DFT results

NiRh5Zn6 (Immm)
functional: DFT-r2SCAN
mean Bader basin volume (Ni): 12.3 Å³
mean Bader basin volume (Rh): 16.2 Å³
mean Bader basin volume (Zn): 10.6 Å³

Y3Zr3Rh9Si2 (P-62m, no. 189)
functional: DFT-r2SCAN
permittivity at 633 nm (ε1): -0.94
permittivity at 633 nm (ε2): 19

Y2Sc2BCl5 (C2/m)
functional: DFT-r2SCAN
field gradient Vzz (Y): 6.74 ×10²¹ V/m²
field gradient's asymmetry (Y): 0.56
field gradient Vzz (Sc): -3.91 ×10²¹ V/m²
field gradient's asymmetry (Sc): 0.29
quadrupole coupling size (Sc): 20.8 MHz
highest NQR line (Sc): 4.41 MHz

YbCuSb (P63/mmc, no. 194)
functional: DFT-r2SCAN
interband ε2 (3 eV): 12
interband ε2 (5 eV): 7.9

In4Bi (Cmce, no. 64)
functional: r2SCAN+rVV10
plasma frequency: 6.19 eV
rms Fermi velocity: 9.97 ×10⁵ m/s
resistivity times mean free path: 13.5 ×10⁻¹⁶ Ω m²
lowest plasma frequency: 5.74 eV
highest plasma frequency: 6.60 eV
resistivity times mean free path along best axis: 12.0 ×10⁻¹⁶ Ω m²

BaCoIO6 (P312, no. 149)
functional: DFT-r2SCAN
hole mass (in the ab plane): 14 m_e
hole mass (along c): 14 m_e

TlAgPu2Cl8 (P2/m, no. 10)
functional: r2SCAN+rVV10
magnetic moment: 0.00 μB per atom

Pt2Te3 (R-3c)
functional: r2SCAN+rVV10
plasma frequency: 3.73 eV
rms Fermi velocity: 5.60 ×10⁵ m/s
resistivity times mean free path: 20.7 ×10⁻¹⁶ Ω m²
lowest plasma frequency: 3.68 eV
highest plasma frequency: 3.75 eV
resistivity times mean free path along best axis: 20.2 ×10⁻¹⁶ Ω m²

SrCa2PbSe4 (P2/m, no. 10)
functional: r2SCAN+rVV10
electron mass (along b): 0.28 m_e
electron mass (at 8° from the normal to the ab plane): 0.39 m_e
electron mass (at 8° from a): 0.87 m_e

C6H4B2Cl6N2Se (C2/c, no. 15)
functional: r2SCAN+rVV10
electrons per atom (filled shells, N 2p): 3.5
band centre from the valence band top (filled shells, N 2p): -5.62 eV
electrons per atom (filled shells, Se 4p): 3.0
band centre from the valence band top (filled shells, Se 4p): -3.71 eV
electrons per atom (filled shells, Cl 3p): 5.3
band centre from the valence band top (filled shells, Cl 3p): -1.88 eV

La4SnSb2 (I-42d, no. 122), 119Sn Mössbauer spectrum
functional: r2SCAN+rVV10
isomer shift against CaSnO3 or SnO2 (Sn): 1.90 mm/s
quadrupole splitting (Sn): -0.29 mm/s
field gradient Vzz (Sn): 3.56 ×10²¹ V/m²
field gradient's asymmetry (Sn): 0.00

ordered CaCu2Sn1.5Ge0.5 (P-4m2, no. 115)
functional: DFT-r2SCAN
quadrupole coupling size (Ge): 40.0 MHz
highest NQR line (Ge): 6.66 MHz

NaBa3Si23 (Pm-3n)
functional: DFT-r2SCAN
colour CIELAB (L*): 63
colour CIELAB (a*): 0.00
colour CIELAB (b*): -15
colour CIELAB (C*): 15

RuPd8 (I4/mmm, no. 139)
functional: DFT-r2SCAN
unscreened plasma energy of free electrons: 5.74 eV
lowest plasmon: 7.92 eV
plasmonic quality −ε1/ε2 at 633 nm: 0.75
sunlight absorbed by an opaque piece: 26 %
daylight through a 10 nm film: 17 %
width of hyperbolic range: 0.00 eV

CsK2ScCl6 (R3, no. 146)
functional: r2SCAN+rVV10
theoretical band gap: 4.65 eV

Tl2MnGaSe4 (I-4, no. 82)
functional: r2SCAN+rVV10
magnetic moment: 0.00 μB per atom

AgInMo2O8 (P-3m1, no. 164)
functional: DFT-r2SCAN
electrons per atom (filled shells, Mo 4d): 3.4
band centre from the valence band top (filled shells, Mo 4d): -4.33 eV
electrons per atom (filled shells, O 2p): 4.8
band centre from the valence band top (filled shells, O 2p): -2.71 eV

SbICl6 (P-1, no. 2)
functional: DFT-HSE06
theoretical band gap: 2.27 eV

CaNi2GeSi (I4mm, no. 107)
functional: DFT-r2SCAN
permittivity at 633 nm (ε1): -2.2
permittivity at 633 nm (ε2): 8.4

CaTiWO6 (P-31c)
functional: DFT-r2SCAN
elastic constant (C11): 270 GPa
elastic constant (C12): 133 GPa
elastic constant (C13): 62.1 GPa
elastic constant (C33): 119 GPa
elastic constant (C44): 45.9 GPa
elastic constant (C15): 18.0 GPa

Ba5In2P6 (Pbam, no. 55)
functional: r2SCAN+rVV10
gap slope with pressure: 16.2 meV/GPa
theoretical gap slope with log volume: -0.73 eV
theoretical least direct gap slope with log volume: -0.72 eV
hydrostatic bulk modulus: 45.0 GPa

Sr2CuSbP (Cmc21, no. 36)
functional: DFT-HSE06
theoretical band gap with spin-orbit coupling: 0.00 eV

La4Ni2Zn3 (P2/m, no. 10)
functional: DFT-r2SCAN
electrons per atom (filled shells, Zn 3d): 9.9
band centre from the Fermi level (filled shells, Zn 3d): -7.18 eV

Cu3ZnAl2 (Imma, no. 74)
functional: DFT-r2SCAN
shear modulus: 54.3 GPa
Young's modulus: 144 GPa
Poisson ratio: 0.33
density: 6.76 g/cm³
hydrostatic bulk modulus: 138 GPa
universal anisotropy index: 6.6

Rh2IrIn3 (Cmmm, no. 65)
functional: DFT-r2SCAN
absorption of a small sphere in water (400 to 700 nm): 18 μm²/μm³
absorption of a small sphere in water (700 to 1350 nm): 7.3 μm²/μm³

La3Pd8Ga3 (C2/m, no. 12)
functional: DFT-r2SCAN
reflectance (450 nm): 48 %
reflectance (550 nm): 50 %
reflectance (633 nm): 55 %
reflectance (650 nm): 56 %

CoSeCl (P21/m)
functional: r2SCAN+rVV10
hole density of states mass: 4.7 m_e
effective density of valence states at 300 K: 2.6e+20 per cm³
distance to the next valence band: 0.26 eV

SrMgNiH4 (P213, no. 198)
functional: r2SCAN shifted to the HSE06 gap
onset of direct absorption at 10 per μm: 3.06 eV
direct absorption at 589 nm: 0.00 per μm
efficiency of an ideal solar cell 0.5 μm thick by direct absorption: 5.2 %

LiAcPt2Si2 (P-3m1, no. 164)
functional: DFT-r2SCAN
mean interband ε2 from 800 to 2500 nm: 24

MgZrRh (Pnma, no. 62)
functional: DFT-r2SCAN
electrons per atom (filled shells, Zr 4d): 3.1
band centre from the Fermi level (filled shells, Zr 4d): -2.16 eV
electrons per atom (filled shells, Rh 4d): 8.5
band centre from the Fermi level (filled shells, Rh 4d): -2.78 eV

triclinic CoV2O6
functional: r2SCAN+U
electrons per atom (filled shells, Co 3d): 7.1
band centre from the valence band top (filled shells, Co 3d): -2.68 eV
electrons per atom (filled shells, V 3d): 2.9
band centre from the valence band top (filled shells, V 3d): -4.02 eV
electrons per atom (filled shells, O 2p): 4.8
band centre from the valence band top (filled shells, O 2p): -3.30 eV

Mg2CuAu9 (P4/mmm, no. 123)
functional: DFT-r2SCAN
unscreened plasma energy of free electrons: 7.54 eV
plasmonic quality −ε1/ε2 at 633 nm: 2.8
sunlight absorbed by an opaque piece: 21 %
daylight through a 10 nm film: 50 %
width of hyperbolic range: 0.00 eV
mean interband ε2 from 800 to 2500 nm: 23